formula & case & method & remark & ΔG°(25 °C) [kJ/mol] \\
\hline
aqueous conversion of [Cd(C6H4O2)(OH)(H2O)]⁻ (roughly tetrahedral, singlet, ligand bound by 2 phenolic O) to [Cd(C6H4O2)(OH)]⁻ (trigonal planar, singlet, ligand bound by 2 phenolic O) & balanced by liquid water; ligand, in any protonation state: catecholate & LC-ωPBE-D3(BJ)/SMD//B3LYP-D4 with no outer waters & not checked against measurements & -5.1 \\
aqueous conversion of [Mn(C2H3O2)(OH)(H2O)4] (distorted octahedral, sextet, ligand bound by 1 carboxyl O) to [Mn(C2H3O2)(OH)(H2O)2] (trigonal bipyramidal, sextet, ligand bound by 2 carboxyl O) & balanced by liquid water; ligand, in any protonation state: acetate & ωB97M-V/SMD//B3LYP-D4 with no outer waters & not checked against measurements & -9.0 \\
aqueous conversion of [Ca(C6H4O2)(OH)(H2O)5]⁻ (distorted dodecahedral, singlet, ligand bound by 2 phenolic O) to [Ca(C6H4O2)(OH)(H2O)4]⁻ (capped trigonal prismatic, singlet, ligand bound by 2 phenolic O) & balanced by liquid water; ligand, in any protonation state: catecholate & ωB97M-V/SMD//B3LYP-D4 with no outer waters & not checked against measurements & 1.7 \\
aqueous conversion of [As(C2O4)(OH)2]⁻ (seesaw, singlet, ligand bound by 2 carboxyl O) to [AsO(C2O4)]⁻ (trigonal pyramidal, singlet, ligand bound by 2 carboxyl O) & balanced by liquid water; ligand, in any protonation state: oxalate & ωB97M-V/SMD//B3LYP-D4 with no outer waters & not checked against measurements & 13.0 \\
aqueous conversion of [Ga(C3H4N2)2(OH)(H2O)3]²⁺ (octahedral, singlet, ligand bound by 2 ring N, protonated at ring N ×2) to [Ga(C3H4N2)2(OH)(H2O)2]²⁺ (trigonal bipyramidal, singlet, ligand bound by 2 ring N, protonated at ring N ×2) & balanced by liquid water; ligand, in any protonation state: imidazole & r2SCAN-D4/SMD//B3LYP-D4 with no outer waters & not checked against measurements & 5.9 \\
aqueous conversion of [Te(C4H3O6)(OH)4]⁻ (octahedral, singlet, ligand bound by 2 alcohol O, protonated at carboxyl O) to [TeO(C4H4O6)(OH)3]⁻ (octahedral, singlet, ligand bound by 2 alcohol O, protonated at carboxyl O ×2) & balanced by liquid water; ligand, in any protonation state: L-tartrate & ωB97M-V/SMD//B3LYP-D4 with no outer waters & not checked against measurements & 7.6 \\
the aqueous conversion of [Y(C3H3O4)(H2O)7]²⁺ (square antiprismatic, singlet, ligand bound by 1 carboxyl O, protonated at carboxyl O) to [Y(C3H3O4)(H2O)8]²⁺ (tricapped trigonal prismatic, singlet, ligand bound by 1 carboxyl O, protonated at carboxyl O) & balanced by liquid water; ligand, in any protonation state: malonate & LC-ωPBE-D3(BJ)/SMD//B3LYP-D4 with no outer waters & not checked against measurements & 27.8 \\
the aqueous conversion of [In(C5H8NO2)(H2O)4]²⁺ (octahedral, singlet, ligand bound by 1 amine N and 1 carboxyl O) to [In(C5H9NO2)(OH)(H2O)5]²⁺ (pentagonal bipyramidal, singlet, ligand bound by 1 carboxyl O, protonated at amine N) & balanced by liquid water; ligand, in any protonation state: L-prolinate & PBE0-D3(BJ)/SMD//B3LYP-D4 with no outer waters & not checked against measurements & 27.6 \\